First-principles data

| crystal | space group | theory | result |
|---|---|---|---|
| BiSbAs | C2/m, no. 12 | r2SCAN+rVV10 | ρλ product along the least favorable axis 87.2 ×10⁻¹⁶ Ω m² |
| Ba-Ca-Mg compound BaCa<sub>2</sub>Mg | I4/mmm, no. 139 | r²SCAN | ρλ product along the least favorable axis 28.8 ×10⁻¹⁶ Ω m² |
| Ti-Mn-Ir compound Ti<sub>2</sub>MnIr | P4/mmm, no. 123 | r²SCAN | ρλ product along the least favorable axis 25.0 ×10⁻¹⁶ Ω m² |
| strontium palladium platinum phosphide Sr<sub>4</sub>Pd<sub>5</sub>PtP<sub>6</sub> | Immm, no. 71 | r²SCAN | ρλ product along the least favorable axis 74.7 ×10⁻¹⁶ Ω m² |
| Ba-Pd-Pt compound Ba<sub>3</sub>Pd<sub>7</sub>Pt<sub>2</sub> | R-3m, no. 166 | r²SCAN | ρλ product along the least favorable axis 56.0 ×10⁻¹⁶ Ω m² |
| La-Ir-Pt-Ga compound La<sub>2</sub>IrPt<sub>3</sub>Ga<sub>4</sub> | P-4m2, no. 115 | r²SCAN | ρλ product along the least favorable axis 26.7 ×10⁻¹⁶ Ω m² |
| yttrium cobalt boride Y<sub>3</sub>Co<sub>7</sub>B<sub>2</sub> | R-3m, no. 166 | r²SCAN | ρλ product along the least favorable axis 51.5 ×10⁻¹⁶ Ω m² |
| Ca2Ag3F8 | C2/m | r²SCAN | ρλ product along the least favorable axis 130 ×10⁻¹⁶ Ω m²; spin polarization of the current -100 % |
| lanthanum cobalt palladium arsenide La<sub>2</sub>Co<sub>3</sub>PdAs<sub>4</sub> | P-4m2, no. 115 | r²SCAN | ρλ product along the least favorable axis 40.4 ×10⁻¹⁶ Ω m² |
| Ba3Mg7Ge4 | C2/m | r²SCAN | ρλ product along the least favorable axis 81.1 ×10⁻¹⁶ Ω m² |
| Y-Ni-Pt-Sn compound Y<sub>3</sub>NiPt<sub>2</sub>Sn<sub>3</sub> | P-62m, no. 189 | r²SCAN | ρλ product along the least favorable axis 41.4 ×10⁻¹⁶ Ω m² |
| manganese indium titanium sulfide MnIn<sub>2</sub>Ti<sub>2</sub>S<sub>6</sub> | C2/m, no. 12 | r²SCAN | ρλ product along the least favorable axis 741 ×10⁻¹⁶ Ω m²; spin polarization of the current -4 % |
| Hf-Mn-Ga compound Hf<sub>3</sub>Mn<sub>2</sub>Ga | P4/mmm, no. 123 | r²SCAN | ρλ product along the least favorable axis 45.0 ×10⁻¹⁶ Ω m² |
| Ba-Pd-Ag compound Ba<sub>6</sub>PdAg<sub>5</sub> | Cmmm, no. 65 | r²SCAN | ρλ product along the least favorable axis 17.5 ×10⁻¹⁶ Ω m² |
| Ag<sub>3</sub>TeS<sub>4</sub> | Pmn2<sub>1</sub>, no. 31 | r2SCAN+rVV10 | ρλ product along the least favorable axis 335 ×10⁻¹⁶ Ω m² |
| barium nickel iridium oxide Ba<sub>3</sub>NiIr<sub>2</sub>O<sub>9</sub> | P6<sub>3</sub>/mmc, no. 194 | r2SCAN+U | ρλ product along the least favorable axis 155 ×10⁻¹⁶ Ω m²; spin polarization of the current -100 % |
| Ca-Pt-Al compound CaPt<sub>2</sub>Al<sub>3</sub> | P6/mmm, no. 191 | r²SCAN | ρλ product along the least favorable axis 21.5 ×10⁻¹⁶ Ω m² |
| Ti-Pd-Bi compound TiPd<sub>2</sub>Bi | P4/mmm, no. 123 | r²SCAN | ρλ product along the least favorable axis 15.5 ×10⁻¹⁶ Ω m² |
| titanium manganese phosphide TiMn<sub>3</sub>P<sub>2</sub> | C2/m, no. 12 | r²SCAN | ρλ product along the least favorable axis 38.5 ×10⁻¹⁶ Ω m²; spin polarization of the current 8 % |
| PrAgPb | P63mc | r²SCAN | ρλ product along the least favorable axis 158 ×10⁻¹⁶ Ω m² |
| Ag-Zn-Ga compound AgZn<sub>6</sub>Ga | R-3, no. 148 | r²SCAN | ρλ product along the least favorable axis 12.5 ×10⁻¹⁶ Ω m² |
| LaNiRhSnAs | P4/nmm | r²SCAN | ρλ product along the least favorable axis 17.2 ×10⁻¹⁶ Ω m² |
| La-Ni-Cu compound LaNiCu<sub>4</sub> | P-6m2, no. 187 | r²SCAN | ρλ product along the least favorable axis 20.1 ×10⁻¹⁶ Ω m² |
| yttrium cobalt germanide Y<sub>2</sub>Co<sub>3</sub>Ge<sub>5</sub> | Ibam, no. 72 | r²SCAN | ρλ product along the least favorable axis 24.8 ×10⁻¹⁶ Ω m²; spin polarization of the current 21 % |